compound; case; theory; remark; Bader charge of the attacked As [e]; Bader charge of the leaving As [e]; Bader charge of the molecule's O [e]; Bader charge of the transferred H [e]
vitreous As2Se3; reaction As-As + H2O → As-OH + H-As of one molecule with one As-As bond, at one 2.57 Å bond picked for a low transition state and for a low product, with the attacked As bonded to 2 Se and 1 As, and the leaving As to 2 Se and 1 As at angles of 97° and 98° to the bond, at the transition state; r2SCAN+rVV10; "a learned potential made the glass; a higher saddle may lie on the way"; 0.78; 0.20; -1.19; 0.41